compound & space group & system & theory & remark & result \\
\hline
InGaZnO4 & P2/m & Pt on Ga's site, Ga and Zn ordered in rows, charge +2, spin 1/2, about C1 symmetry, nucleus: In with 6 O at 2.13 to 2.25 Å, 3.68 Å from the atom with the most spin & DFT-HSE06 & - & Voronoi spin population of the atom 0.000 electrons \\
amorphous SiO2 surface with an OH density of 4.1 nm⁻² & - & reaction EtSH → SEt* + H* (by S-H scission, opening one of the surface's Si-O bonds; EtSH = ethanethiol), simulation cell cross-section 1.45 nm² & r2SCAN+rVV10 & this method missed its lab check on barriers; a lower path may exist; one patch of a glass that a learned potential made; the slab has a lower form & ΔE‡ (from the adsorbed state) 1.77 eV; TS energy relative to separated reactants 0.97 eV \\